DFT results

r2SCAN run on Sc2Zr2N3 in C2/m, #12 finished: absorption cross section per unit volume of a small sphere in water from 400 to 700 nm = 22 μm²/μm³, absorption cross section per unit volume of a small sphere in water from 700 to 1350 nm = 7.2 μm²/μm³
r2SCAN run on Sc6AsS4 in Cmcm, #63 finished: absorption cross section per unit volume of a small sphere in water from 400 to 700 nm = 35 μm²/μm³, absorption cross section per unit volume of a small sphere in water from 700 to 1350 nm = 7.2 μm²/μm³
r2SCAN+rVV10 run on VHSe in P2_1/m, #11 finished: absorption cross section per unit volume of a small sphere in water from 400 to 700 nm = 9.6 μm²/μm³, absorption cross section per unit volume of a small sphere in water from 700 to 1350 nm = 5.4 μm²/μm³
r2SCAN run on YMg9Pd2 in I41/amd finished: absorption cross section per unit volume of a small sphere in water from 400 to 700 nm = 20 μm²/μm³, absorption cross section per unit volume of a small sphere in water from 700 to 1350 nm = 3.4 μm²/μm³